DFT results

According to PBEsol ΔSCF on r²SCAN+rVV10 geometries, an O atom (in O4Ru; bonded to Ru, and to 2 Si of the surface; O-Ru 2.26 Å, O-surface Si 1.65 to 1.72 Å; one of 2 alike) of reacted RuO4 (split into Ru (on Si) and 4 × O (on Si)) on Cl-terminated Si(100)-(2×1) (one Cl per dimer atom) (coverage 0.85 per nm²) (remark: not checked against measurements; other products may be lower; less sure, as electrons probably drifted into a level that the hole pulls down) has an O 1s core-electron binding energy shift (ΔCEBE) relative to O bound to Ru in an isolated RuO4 molecule of -2.02 eV.
According to HSE06 ΔSCF on r²SCAN geometries, an O atom (neighbours Ga at 1.76 Å (which has 4 O), Zn at 1.96 Å (3 O), Zn at 1.97 Å (3 O); 2.61 Å from the defect) at an O vacancy holding two H (charge 0; as two H on metals; the missing O was bonded to 1 In and 3 Zn; nearest metals Zn at 1.9 Å, In at 2.0 Å, Zn at 2.1 Å, Zn at 2.9 Å and Zn at 3.1 Å) in a-InGaZnO4 at a low density of 4.75 g/cm³ (remark: not checked against measurements; a learned potential made the glass) has an O 1s core-level binding energy shift relative to the O average in the defect-free film of -0.59 eV.
At the HSE06 ΔSCF on r²SCAN geometries level, an O atom (neighbours In at 2.09 Å (which has 5 O), In at 2.18 Å (5 O), In at 2.29 Å (5 O), In at 2.45 Å (7 O); 2.47 Å from the defect) at an O vacancy holding one H (charge +1; as H on metal; the missing O was bonded to 3 In; nearest metals In at 1.6 Å, In at 2.2 Å, In at 2.4 Å, In at 3.1 Å and In at 3.8 Å) in In2O3 (amorphous) (remark: not checked against measurements; a learned potential made the glass; includes a lasting rearrangement of the glass; without the cell's charged background, about 0.2 eV higher per unit of positive charge) shows an O 1s core-level binding energy shift relative to the O average in the defect-free film of 0.01 eV.
According to r²SCAN ΔSCF on HSE06 geometries, an O atom (bonded to 2 Si at 1.59 to 1.60 Å with an angle of 147°; 3.1 Å into the amorphous SiO2 from the Si/SiO2 interface at the channel's lower face) in a stack of La-doped HfO2/SiO2 on Si(001) (remark: atoms' shifts narrowly missed their lab check; one small model of the interface) has a ΔBE(O 1s) vs. the interior mean of the a-SiO2 on the channel's top surface of -0.18 eV.
At the HSE06 ΔSCF on r²SCAN geometries level, an O atom (neighbours Zn at 1.95 Å (which has 4 O), Zn at 2.04 Å (4 O), In at 2.10 Å (5 O), In at 2.14 Å (6 O)) in amorphous oxide with a metal composition of In:Ga:Zn = 1:3:2 (defect-free, quenched sample 2) (remark: not checked against measurements; a learned potential made the glass) shows an O 1s core-level binding energy shift relative to the O average in the defect-free film of -0.42 eV.
According to HSE06 ΔSCF on r²SCAN+rVV10 geometries, an O atom (in ClMoO2; bonded to Mo) of the adsorbed product of the step MoO2Cl2 → MoO2Cl* + Cl* on AlN(10-10) (clean surface) (coverage 1.08 per nm²) (remark: not checked against measurements; the product may have lower forms) has an O 1s core-electron binding energy shift (ΔCEBE) relative to O bound to Mo in an isolated MoO2Cl2 molecule of -2.79 eV.
At the HSE06 ΔSCF on r²SCAN geometries level, Pt on the Zr site in baddeleyite (zirconium(IV) oxide) (charge 0, atom: O with 1 Pt at 1.98 Å and 2 Zr at 2.08 to 2.12 Å, 2.0 Å from the defect) (remark: such values missed their lab check) shows an O 1s XPS chemical shift vs. the equivalent site in the defect-free crystal of 0.66 eV and an O 1s core-level shift with respect to the site-averaged pristine bulk value of 0.41 eV.
At the r²SCAN ΔSCF level, an O atom (neighbours Zn at 1.95 Å (which has 4 O), In at 2.11 Å (5 O), In at 2.15 Å (6 O), In at 2.20 Å (6 O); 2.27 Å from the defect) at an O vacancy holding one H (charge +1; as H on metal; the missing O was bonded to 1 In and 3 Zn; nearest metals Zn at 2.0 Å, Zn at 2.1 Å, Zn at 2.4 Å, In at 2.5 Å and In at 3.0 Å) in amorphous oxide with a metal composition of In:Ga:Zn = 3:1:1 (remark: not checked against measurements; a learned potential made the glass; without the cell's charged background, about 0.2 eV higher per unit of positive charge) shows an O 1s core-level binding energy shift relative to the O average in the defect-free film of 0.41 eV.
According to r²SCAN ΔSCF, an O atom (neighbours Zn at 1.94 Å (which has 4 O), Zn at 2.05 Å (4 O), In at 2.15 Å (6 O), In at 2.21 Å (5 O)) in amorphous In-Ga-Zn oxide (In:Ga:Zn = 2:1:2) (defect-free, quenched sample 4) (remark: not checked against measurements; a learned potential made the glass) has an O 1s core-level binding energy shift relative to the O average in the defect-free film of 0.02 eV.
According to LAK ΔSCF on r²SCAN geometries, an O atom (of a hydroxyl; neighbours Ga at 1.85 Å (which has 4 O), Zn at 1.97 Å (4 O); H at 1.010 Å; 1.01 Å from the defect) at interstitial H (charge -1; as a hydroxyl; nearest metals Zn at 2.4 Å, Ga at 2.4 Å, Zn at 2.4 Å, Zn at 2.7 Å and Zn at 2.7 Å) in amorphous ternary oxide containing gallium and zinc in a mole ratio of 1 to 2 (remark: a learned potential made the glass; metals trap two of the electrons, and in HSE06 such forms are almost never as stable as charge +1; without the cell's charged background, about 0.2 eV higher per unit of positive charge) has an O 1s core-level binding energy shift relative to the O average in the defect-free film of 0.87 eV.
At the HSE06 ΔSCF on r²SCAN geometries level, the vacancy-C pair (V_O–C_O) in m-hafnium(IV) oxide (charge -2, on the O site with 4 Hf at 2.14 to 2.25 Å, atom: O with 3 Hf at 1.99 to 2.16 Å, 2.6 Å from the defect) (remark: such values missed their lab check) shows an O 1s XPS chemical shift vs. the equivalent site in the defect-free crystal of -0.84 eV and an O 1s core-level shift with respect to the site-averaged pristine bulk value of -1.10 eV.
According to r²SCAN ΔSCF, an O atom (bonded to 3 Ti at 2.18 to 2.25 Å and 2 Zr at 2.26 to 2.27 Å; 1.3 Å outside the electrode's outer plane that the polarization points towards) in a stack of TiN(111)/orthorhombic Hf0.5Zr0.5O2/TiN(111) stack (remark: atoms' shifts narrowly missed their lab check; one small model of the interface; the stack's own moments are left out; the shift's zero is unsure by a few tenths of an eV) has an O 1s core-level shift relative to the mean binding energy in orthorhombic Hf0.5Zr0.5O2 3 to 5.5 Å from the metal of -0.12 eV.
At the r²SCAN ΔSCF on HSE06 geometries level, an O atom (bonded to 2 Hf at 2.01 to 2.12 Å and 1 Al at 2.04 Å; 2.3 Å from the defect's centre; 1.0 Å into the amorphous HfO2 from the interface) at an O vacancy (charge 0; 1.0 Å into the amorphous Al2O3 from the interface) in a stack of amorphous HfO2/amorphous Al2O3 heterostructure (remark: atoms' shifts narrowly missed their lab check; one small model of the interface) shows an O 1s BE shift vs. the same atom without the defect of 0.06 eV.
At the HSE06 ΔSCF on r²SCAN geometries level, the Hf-As pair (Hf_Si–As_Si) in alpha-quartz silicon(IV) oxide (charge +1, atom: O with 1 As at 1.67 Å and 1 Hf at 1.99 Å, 1.7 Å from the defect) (remark: such values missed their lab check) shows a change in oxygen 1s binding energy from its perfect-crystal value of 1.36 eV.
According to RPBE ΔSCF on r²SCAN+rVV10 geometries, an O atom (bonded to H and C, and to Al of the surface) of intact adsorbed MeOH on bare Al(111) (coverage 0.91 per nm²) (remark: not checked against measurements) has a core-level O 1s binding-energy shift (relative to O bonded to H and C in gaseous MeOH, after adding the adsorbate-free surface's work function) of -1.08 eV.
At the LAK ΔSCF on r²SCAN geometries level, an O atom (neighbours Ga at 1.88 Å (which has 4 O), In at 2.05 Å (5 O), Zn at 2.18 Å (5 O), In at 2.22 Å (6 O)) in amorphous oxide with a metal composition of In:Ga:Zn = 10:1:1 (defect-free, quenched sample 4) (remark: not checked against measurements; a learned potential made the glass) shows an O 1s core-level binding energy shift relative to the O average in the defect-free film of 0.15 eV.
At the LAK ΔSCF on r²SCAN geometries level, an O atom (of a hydroxyl; neighbours In at 2.23 Å (which has 6 O), In at 2.25 Å (6 O), In at 2.36 Å (6 O); H at 0.989 Å; 0.99 Å from the defect) at interstitial H (charge +1; as a hydroxyl; nearest metals In at 2.6 Å, In at 2.7 Å, In at 2.8 Å, In at 2.9 Å and In at 3.0 Å) in amorphous ternary oxide containing indium and gallium in a mole ratio of 3 to 1 (remark: a learned potential made the glass; includes a lasting rearrangement of the glass; without the cell's charged background, about 0.2 eV higher per unit of positive charge) shows an O 1s core-level binding energy shift relative to the O average in the defect-free film of 1.29 eV.
At the HSE06 ΔSCF on r²SCAN geometries level, an O atom (neighbours Ga at 1.79 Å (which has 4 O), Zn at 1.94 Å (4 O), Zn at 2.05 Å (4 O)) in amorphous oxide with a metal composition of In:Ga:Zn = 3:1:2 (defect-free, quenched sample 4) (remark: not checked against measurements; a learned potential made the glass) shows an O 1s core-level binding energy shift relative to the O average in the defect-free film of 0.10 eV.
At the HSE06 ΔSCF level, an O atom (bonded to 1 H at 0.96 Å and 3 Hf at 2.18 to 2.28 Å; bonded to the added H; 4.5 Å into the monoclinic HfO2 from the interface) at interstitial H (charge +1; 4.8 Å into the monoclinic HfO2 from the interface) in a stack of m-phase HfO2(001) on an amorphous SiO2 layer (remark: atoms' shifts narrowly missed their lab check; one small model of the interface) shows an O 1s core-level shift (CLS) referenced to the mean binding energy within the m-HfO2 in the absence of the defect of 2.33 eV.
At the PBEsol ΔSCF on r²SCAN geometries level, an O monovacancy in quartz-type germanium(IV) oxide (charge +2, atom: O with 3 Ge at 1.87 to 1.93 Å, 1.9 Å from the defect) (remark: such values missed their lab check) shows a change in oxygen 1s binding energy from its perfect-crystal value of 2.37 eV.
According to r²SCAN ΔSCF on HSE06+D3(BJ) geometries, an O atom (bonded to 1 H at 0.95 Å and 1 Al at 1.72 Å with an angle of 125°; 0.9 Å into the amorphous Al2O3 from the interface) in a stack of Al2O3 (amorphous) on MoS2 (monolayer) (remark: atoms' shifts narrowly missed their lab check; one small model of the interface) has a ΔBE(O 1s) vs. the amorphous Al2O3 interior mean of 0.75 eV.
According to HSE06 ΔSCF, an O atom (bonded to 3 In at 2.05 to 2.16 Å; 2.5 Å from the defect's centre; 2.7 Å into the amorphous In2O3 from the interface) at an O vacancy with added NH (charge +2; 1.3 Å into the amorphous In2O3 from the interface) in a stack of amorphous HfO2/amorphous In2O3 heterostructure (remark: atoms' shifts narrowly missed their lab check; one small model of the interface; includes a wider rearrangement of the stack) has an O 1s BE shift vs. the same atom without the defect of 0.02 eV.
At the LAK ΔSCF on r²SCAN geometries level, an O atom (neighbours Ga at 1.84 Å (which has 4 O), In at 2.10 Å (4 O), In at 2.20 Å (5 O); 2.59 Å from the defect) at an O vacancy holding one H (charge -1; as H on metal; the missing O was bonded to 2 In and 2 Zn; nearest metals Zn at 1.5 Å, Zn at 2.1 Å, In at 2.5 Å, In at 2.5 Å and In at 2.9 Å) in amorphous oxide with a metal composition of In:Ga:Zn = 2:1:1 (remark: not checked against measurements; a learned potential made the glass; it may ionize in a larger cell; metals trap two of the electrons, and in HSE06 such forms are almost never as stable as charge +1; includes a lasting rearrangement of the glass; without the cell's charged background, about 0.2 eV higher per unit of positive charge) shows an O 1s core-level binding energy shift relative to the O average in the defect-free film of 0.55 eV.
At the r²SCAN ΔSCF on r²SCAN+rVV10 geometries level, an O atom (in ClMoO2; bonded to Mo; accepting 2 H bonds from N; one of 2 alike) of the adsorbed product of the step N-H* + MoO2Cl2 → N-MoO2Cl* + HCl on fully NH-covered TiN(111), with NH on the N sites that continue the bulk lattice (coverage 1.08 per nm²) (remark: not checked against measurements; an idealized termination; the product may have lower forms) shows an O 1s core-electron binding energy shift (ΔCEBE) relative to O bound to Mo in an isolated MoO2Cl2 molecule once the adsorbate-free substrate's work function is added of -5.73 eV, an initial-state part of BE(O 1s) + Φ(adsorbate-free surface) − BE(1s of Mo-bonded O in MoO2Cl2 gas) of -2.97 eV and a final-state contribution to the O 1s core-level shift relative to O bonded to Mo in gas-phase MoO2Cl2, with the work function of the adsorbate-free surface added of -2.76 eV.